We ran PBEsol on BaLaFeSnO6 (Pc) (remark: not the ground state) and found that its electron effective mass is 2.08 m0.
We ran OFR2 on Sr2NH (Fd-3m) and found that its electron effective mass is 0.70 m0.